{"compound": "3R-indium(II) selenide", "system": "As dopant on a Se site, lattice site of multiplicity 3 and Wyckoff letter a, bonded to 3 In, bond lengths averaging 2.65 Å", "method": "DD-RSH-CAM", "remark": "this charge state isn't settled", "minimum As–In interatomic distance in charge state 0 [Å]": 2.60, "off-center displacement of As (charge state 0) [Å]": 0.16}